Computed values

According to r2SCAN (VASP), Ga on Ag's site at the coherent twin boundary on (111) in Ag (space group Fm-3m) (relative to its site in the bulk) (remark: not checked against measurements) has an E<sub>site</sub> at d = 0.0 Å from the fault center (hexagonal layer) of -0.019 eV, a segregation energy in a cubic-stacked layer 2.4 Å from the fault centre of 0.000 eV and a segregation energy in a cubic-stacked layer 4.8 Å from the fault centre of 0.000 eV. According to HSE06 on r2SCAN geometries (VASP), Fe_In at the ISF on the (111) plane in indium(III) arsenide (InAs) (space group F-43m) (charge state 0, relative to its bulk site) (remark: not checked against measurements) has an E<sub>seg</sub> (hexagonal stacking, 0.4 Å from the fault midplane toward the cation face) of -0.014 eV and a site energy at 3.1 Å from the fault center toward the anion face (hexagonal stacking) of -0.014 eV. At the HSE06 on r2SCAN geometries (VASP) level, an interstitial sodium atom at a (110)-oriented antiphase boundary in gallium(III) phosphide (GaP) (space group F-43m) (boundary laterally shifted from the ideal geometry, q = +1, referenced to the defect's lowest-energy bulk site) (remark: not checked against measurements) shows a relative energy of the site adjacent to 5 Ga and 5 P atoms at a distance of 1.0 Å from the middle of the fault of -0.038 eV and a relative energy of the site adjacent to 4 Ga and 6 P atoms at a distance of 2.9 Å from the middle of the fault of -0.102 eV. At the PBEsol on rescaled r2SCAN geometries (VASP) level, interstitial Li at the I3-type (T2) stacking fault on the (0001) plane in silicon (Si) (space group P6<sub>3</sub>/mmc) (charge state +1, relative to its most stable bulk site) (remark: not checked against measurements) shows an E<sub>seg</sub> (0.0 Å from the fault midplane, coordinated by 6 Si) of 0.015 eV. At the r2SCAN (VASP) level, antimony on a boron site at a coherent twin boundary (CTB) on (111) in boron phosphide (BP) (space group F-43m) (rotation-type twin, net charge 0, vs. the equivalent bulk site) (remark: not checked against measurements; a lower structure may be missing) shows a site energy at 1.0 Å from the fault center toward the anion face (hexagonal stacking) of 0.122 eV, a site energy at 1.6 Å from the fault center toward the cation face (cubic stacking) of -0.119 eV, a segregation energy E<sub>seg</sub> (negative if favorable) in locally cubic stacking, 3.6 Å from the fault center on the anion-face side of 0.146 eV, a site energy at 4.3 Å from the fault center toward the cation face (cubic stacking) of 0.082 eV and a site energy at 6.9 Å from the fault center toward the cation face (cubic stacking) of 0.014 eV. At the HSE06 on r2SCAN geometries (VASP) level, interstitial Li at the intrinsic stacking fault on (111) in InSb (space group F-43m) (charge +1, relative to its lowest site in the bulk on the polar fault's lower-energy side) (remark: not checked against measurements; uncertain by about 0.005 eV from the potential step across the fault) shows an E<sub>site</sub> (1.6 Å from the fault midplane toward the anion face, neighbors: 3 Sb) of 0.094 eV and an E<sub>site</sub> (5.2 Å from the fault midplane toward the anion face, neighbors: 4 Sb) of -0.004 eV. At the r2SCAN (VASP) level, an interstitial copper atom at a (110)-oriented antiphase boundary in gallium(III) arsenide (GaAs) (space group F-43m) (boundary laterally shifted from the ideal geometry, q = +1, referenced to the defect's lowest-energy bulk site) (remark: not checked against measurements) shows a relative energy of the site adjacent to 4 Ga and 6 As atoms at a distance of 9.0 Å from the middle of the fault of 0.221 eV. At the GGA-PBEsol level, the solute element W at the (111)-oriented free surface of iridium (Ir) (space group Fm-3m) (unreconstructed vicinal (332) surface, close-packed B-type steps (triangular microfacet), terrace width 12.5 Å, one W per 8.1 Å of step length, relative to W substituting for a surface Ir atom at the terrace center) (remark: not checked against measurements) shows a site energy of the solute embedded in the step edge in place of one iridium atom of 0.06 eV, a site energy of the solute embedded in the lower terrace in place of a top-layer iridium atom at the step foot of -0.44 eV, an energy of the adatom site at the step, with the extra Ir atom at its bulk chemical potential of 1.16 eV and a relative energy of the adatom-on-terrace configuration (additional Ir atom taken at the bulk energy per atom) of 2.26 eV. According to HSE06 on r2SCAN geometries (VASP), substitutional O on the C site at the (4,4) quadruple Shockley stacking fault on the (0001) plane in silicon carbide (SiC) (space group P6<sub>3</sub>mc) (4H, Zhdanov notation read toward the Si face, charge state 0, relative to the same defect on the bulk cubic site) (remark: not checked against measurements; a lower structure may be missing) has an E<sub>seg</sub> (hexagonal stacking, 0.9 Å from the fault midplane toward the cation face) of 0.155 eV, a segregation energy E<sub>seg</sub> (negative if favorable) in locally cubic stacking, 1.6 Å from the fault center on the anion-face side of 0.027 eV and a site energy at 3.5 Å from the fault center toward the cation face (cubic stacking) of -0.167 eV. According to RPBE on rescaled PBEsol geometries, the solute element Pt at the (111)-oriented free surface of copper (Cu) (space group Fm-3m) (unreconstructed vicinal (332) surface, close-packed B-type steps (triangular microfacet), terrace width 11.7 Å, one Pt per 7.6 Å of step length, relative to Pt substituting for a surface Cu atom at the terrace center) (remark: not checked against measurements) has a site energy of the solute embedded in the step edge in place of one copper atom of 0.21 eV, a site energy of the solute embedded in the lower terrace in place of a top-layer copper atom at the step foot of -0.05 eV, an energy of the adatom site at the step, with the extra Cu atom at its bulk chemical potential of 0.79 eV and a relative energy of the adatom-on-terrace configuration (additional Cu atom taken at the bulk energy per atom) of 1.61 eV. At the r2SCAN+rVV10 on rescaled PBEsol geometries level, the solute element Sb at the (110)-oriented free surface of molybdenum (Mo) (space group Im-3m) (surface: vicinal (5 4 -1) (no reconstruction), step-edge direction: [1-11], terrace width: 11.5 Å, coverage: 1 Sb per 8.1 Å of step, reference: Sb substituted for top-layer Mo at mid-terrace) (remark: not checked against measurements; the guest largely left this site as it relaxed) shows a site energy of the solute embedded in the lower terrace in place of a top-layer molybdenum atom at the step foot of 1.49 eV. According to RPBE on rescaled PBEsol geometries, the solute element Ag at the (110)-oriented free surface of tungsten (W) (space group Im-3m) (surface: vicinal (5 4 -1) (no reconstruction), step-edge direction: [1-11], terrace width: 11.6 Å, coverage: 1 Ag per 8.2 Å of step, reference: Ag substituted for top-layer W at mid-terrace) (remark: not checked against measurements; a single point with large forces left, so relaxing it would change the energy) has a site energy of the solute embedded in the step edge in place of one tungsten atom of -0.51 eV, a site energy of the solute embedded in the lower terrace in place of a top-layer tungsten atom at the step foot of 0.92 eV, an energy of the adatom site at the step, with the extra W atom at its bulk chemical potential of -0.98 eV and a relative energy of the adatom-on-terrace configuration (additional W atom taken at the bulk energy per atom) of -0.71 eV. According to GGA-PBEsol, the solute element Mo at the (111)-oriented free surface of metallic rhodium (Rh) (space group Fm-3m) (unreconstructed vicinal (332) surface, close-packed B-type steps (triangular microfacet), terrace width 12.3 Å, one Mo per 8.0 Å of step length, relative to Mo substituting for a surface Rh atom at the terrace center) (remark: not checked against measurements) has a site energy of the solute embedded in the step edge in place of one rhodium atom of 0.08 eV, a site energy of the solute embedded in the lower terrace in place of a top-layer rhodium atom at the step foot of -0.45 eV, an energy of the adatom site at the step, with the extra Rh atom at its bulk chemical potential of 0.93 eV and a relative energy of the adatom-on-terrace configuration (additional Rh atom taken at the bulk energy per atom) of 1.93 eV. At the r2SCAN (VASP) level, B_C at the ISF on the (111) plane in carbon (C) (space group Fd-3m) (charge state 0, carrier included as in heavily doped material, relative to the bulk site) (remark: not checked against measurements) shows an E<sub>site</sub> at d = 0.3 Å from the fault center (hexagonal layer) of -0.201 eV, an E<sub>site</sub> at d = 1.8 Å from the fault center (hexagonal layer) of -0.142 eV, a segregation energy in a cubic-stacked layer 2.3 Å from the fault centre of -0.100 eV, a segregation energy in a cubic-stacked layer 3.9 Å from the fault centre of -0.028 eV and a segregation energy in a cubic-stacked layer 10.1 Å from the fault centre of 0.000 eV. At the r2SCAN (VASP) level, Mo substituting for Sc at the (111) antiphase boundary in scandium trialuminide (Al<sub>3</sub>Sc) (space group Pm-3m) (shift vector (1/2)[1-10], taking its bulk site as zero) (remark: not checked against measurements; the reference site may not be converged) shows a relative energy of the site adjacent to 11 Al and 1 Sc atoms at a distance of 1.2 Å from the middle of the fault of -0.811 eV, an E<sub>seg</sub> (3.5 Å from the fault midplane, coordinated by 12 Al) of -0.162 eV, an E<sub>seg</sub> (5.9 Å from the fault midplane, coordinated by 12 Al) of 0.081 eV and an E<sub>seg</sub> (8.3 Å from the fault midplane, coordinated by 12 Al) of -0.058 eV.